one Xe atom on free-standing monolayer h-BN with a 16-atom hole (four rings, fused as in pyrene) whose 10 rim atoms each carry one H, the relaxed defect's two sides differ, and one is called the upper by r2SCAN+rVV10 → zero-point correction to the energy relative to the free gas (at the transition state for passing through) 0.007 eV